Computed values

Calculations on Sc6Ni2Si (P-62m) with DFT-r2SCAN (remark: the crystal is unstable) yield an energy release (−ΔE) on reactive uptake of H$_2$ of 5.13 eV per molecule.
With the RPA on formation and cohesion (on r2SCAN's orbitals), we obtain for orthorhombic PdAu$_3$In (Cmcm) (remark: from fcc In) a formation energy in the random phase approximation of -0.27 eV/atom.